| Formula | Symmetry | Case | Method | Remark | Calculated band gap [eV] |
|---|---|---|---|---|---|
| LiZnSb | P4/nmm | +0.5% biaxial strain in the (100) plane | rev-vdW-DF2 | - | 0.00 |
| TaW₂Re | F4̄3m, cubic | - | r²SCAN | - | 0.00 |
| InGaAl₂N₄ | P4̄m2, tetragonal | - | GGA-PBE | - | 1.62 |
| Ga2SeS | - | sheet | PBE0@PBE | - | 3.23 |
| In₂BSbAs₂ | Imm2, orthorhombic | ε_biax = -2.25% in the (001) plane | GGA-PBEsol | doubtful: the gap is so narrow that the bands may be crossed or inverted | 0.07 |
| HgMg₄Te₅ | I4̄, tetragonal | - | vdW-DF-cx | - | 1.65 |
| SnHg₂S₃ | Immm, orthorhombic | - | GGA-PBEsol | - | 0.00 |
| K2BrCl | P4/mmm | - | PBE0@PBE | - | 6.46 |
| MgHg₄S₅ | I4̄, tetragonal | +3% [110] uniaxial strain | HSE06 | - | 1.10 |
| HgZnO₂ | P3m1, trigonal | - | optB88-vdW | - | 0.00 |
| ZnSiN₂ | Pna2₁, orthorhombic | fixed ZnGeN₂ cell | HSE06@PBE | - | 3.68 |
| TaMoC2 | R-3m | at 6 GPa | GGA-PBE | - | 0.00 |